| Formula | Space group | System | Functional | Bulk modulus [GPa] |
|---|---|---|---|---|
| Co₄TiGe₃ | I4/mmm | - | DFT (PBEsol) | 183 |
| YRh2Al2 | I4/mmm | on the lattice of YCo2Al2 | DFT (PBEsol) | 211 |